According to RPA@r²SCAN, ZrTiPt2Pd4 (space group P4/mmm) has a ΔH_mix relative to ZrPtPd2 (P4/mmm) and TiPtPd2 (P4/mmm) of -7.252 meV per atom.